HSE06 predicts that MgGaO(BO3) (Pnma, No. 62) has a formation energy from the elements of -2.45 eV/atom. HSE06 predicts that Ho2MgO4 (Fd-3m) has a formation energy from the elements of -3.30 eV/atom. r²SCAN gives scandium hafnium nitride (ScHf5N5) (C2/m, No. 12) a formation energy from the elements of -1.82 eV/atom. r²SCAN+rVV10 gives potassium chromium oxide (KCrO2) (P6_3/mmc, No. 194) a formation energy from the elements of -2.21 eV/atom. r²SCAN predicts that CoGaGe2 (Cmcm) has a formation energy from the elements of 0.07 eV/atom. r²SCAN+rVV10 predicts that K2Ag2GeSe4 (Fddd, No. 70) has a formation energy from the elements of -0.73 eV/atom. HSE06 predicts that Gd3CuO6 (P-1) has a formation energy from the elements of -2.77 eV/atom. r²SCAN+rVV10 gives NbFeSb half-Heusler a formation energy from the elements of -0.26 eV/atom.